Simulation summary

1. Si0.5Ge0.5(100)-(2×1), with one H on each dimer atom, reaction Si-H* + Si3H8 → Si-SiH(SiH3)2* + H2, 1.22 nm² cell: r2SCAN+rVV10 (remark: one random arrangement of the alloy) new Si-Si bond distance in the product 2.35 Å